Calculated properties

ordered Co2Ge0.5Si0.5 (space group P4/mmm) by PBEsol+SOC => magnetic moment 0.18 μB/atom